Simulation summary

r²SCAN-D4/SMD//B3LYP-D4 run on cleavage of the In–N bond by aqueous OH⁻ in the In(OH)F(H2O)-NHIn(OH)2(H2O) cluster model of InN, hydrolysis reaction, 3 additional explicit waters, etchant concentration 1 mol/L (remark: this method missed its lab check; the change with temperature is unreliable; the metal has fewer neighbors than in many solids, so may react far more easily than its film; the metal may hold too few waters; ωB97M-V's barriers on metals are below measured ones; forms with a further bridge, which can be much lower, were left out) finished: log10 k (Eyring, per bond, k in s⁻¹, 80 °C, 1 M etchant) = 3.1
HSE06-D3(BJ)//r²SCAN+rVV10 with a ωB97M-V cluster correction run on α-quartz SiO2(10-10) with 7.6 vicinal silanols per nm², etch step (*O)SiF3 + HF(g) → *OH + SiF4(g) (HF breaking the last Si-O back bond; once the site has reacted with 2 HF), 1.31 nm² cell (remark: r2SCAN+rVV10 missed its lab check on barriers) finished: E_act (adsorbed reactants → TS) = 1.36 eV, saddle-point energy relative to the separated-reactant asymptote = 0.79 eV, ΔE‡_rev (adsorbed products → TS) = 1.31 eV
PBE0-D3(BJ)/SMD//B3LYP-D4 run on H2F3⁻-mediated Si–O cleavage of Si(OH)3-OGe(OH)3, a cluster model of oxidized SiGe, in aqueous solution, with 3 extra explicit water molecules and 1 M etchant, via an associative route (remark: this method missed its lab check; the change with temperature is unreliable) finished: log10 k (Eyring, per bond, k in s⁻¹, 80 °C, 1 M etchant) = 5.0
ωB97M-V//ωB97X-D3(BJ) run on gas-phase pre-insertion complex of Ta(CH3)3Cl2 and SiF2 leading to Ta(SiClF2)(CH3)3Cl, singlet state (remark: not checked against measurements) finished: enthalpy relative to the separated reactants at 298 K = -17.5 kJ mol⁻¹